Calculated properties

Crystal; Symmetry; Functional; Remark; Heat of formation [eV atom⁻¹]
CrCoPt₆; P4mm, No. 99; HSE; doubtful: it includes the strain energy of another functional's geometry; -0.4
LiCd2GaTe4; I-4; HSE; -; -0.7
InSn; P6̄m2, No. 187; MACE-MPA-0 (machine-learned potential); -; 0.0
LiVPtZn; F4̄3m, No. 216; HSE; doubtful: a missing or small moment may come from starting with too little spin, or none; -0.4
CdHg3MgSe5; C2221; GGA-PBEsol; -; -0.5
Cr₇Ge; Pm3̄, No. 200; GGA-PBEsol; -; 0.0
In₃AlB₈; P6/mmm, No. 191; PET-MAD-S 1.6 (machine-learned potential); -; 0.3
Li₂GeI₄; I4/mmm, No. 139; rev-vdW-DF2; -; -0.9
Cs₂BaCdAs₂; I4mm, No. 107; HSE; -; -0.6
ScTa₂Ga₄; I4/mmm, No. 139; rev-vdW-DF2; doubtful: it includes the strain energy of another functional's geometry; -0.3
GeSc₄Se₇; P3̄m1, No. 164; rev-vdW-DF2; -; -1.4
MnVPt₆Ni; Fmm2, No. 42; GGA-PBEsol; -; -0.4
ScRu₂As₂; I4/mmm, No. 139; PET-MAD-S 1.6 (machine-learned potential); -; -0.7
IrPtRh4Ni2Al8; Imm2; optB86b-vdW; doubtful: it includes the strain energy of another functional's geometry; -0.9
CoCu₃Al₆; P3m1, No. 156; r²SCAN; -; -0.3
Ti₂MoGe₂Si₄; C222, No. 21; GGA-PBEsol; -; -0.6
HfRh₆Sn; P4/mmm, No. 123; GGA-PBEsol; -; -0.5
Fe₃Cd₂B₂; Cmmm, No. 65; GGA-PBEsol; -; 0.0
SnMoS₂Se₂; P3̄m1, No. 164; rev-vdW-DF2; -; -0.4
Hg₃Cd₂S₅; R3m, No. 160; vdW-DF-C09; doubtful: it includes the strain energy of another functional's geometry; -0.4
Sc₆InBAl₄N₁₂; Cm, No. 8; r²SCAN; -; -1.5
CsK₃S₂; P4̄m2, No. 115; HSE; -; -1.1
NiCo₆Al; P4/mmm, No. 123; GGA-PBEsol; -; -0.1
LiGeP; R3m, No. 160; RPA@r²SCAN; -; -0.4